First-principles data

When gaseous GeCl2(OiPr) (name: dichloro(isopropoxo)germanium) is calculated with ωB97X-D3(BJ), the Hirshfeld charge on the Ge atom is 0.41 e, the least positive Hirshfeld charge on one Cl atom is -0.15 e, the most positive Hirshfeld charge on one Cl atom is -0.14 e, the Hirshfeld charge on the isopropoxo ligand is -0.11 e, the Hirshfeld spin population on the Ge atom is 0.58 and the Hirshfeld spin population on each Cl atom is 0.14.
We ran ωB97X-D3(BJ) on gaseous GeH3(NiPr2) (name: (diisopropylamino)germane) and found that its Hirshfeld charge on the Ge atom is 0.32 e, its least positive Hirshfeld charge on one lone H on the central Ge is -0.08 e, its most positive Hirshfeld charge on one lone H on the central Ge is -0.06 e and its Hirshfeld charge on the diisopropylamido ligand is -0.10 e.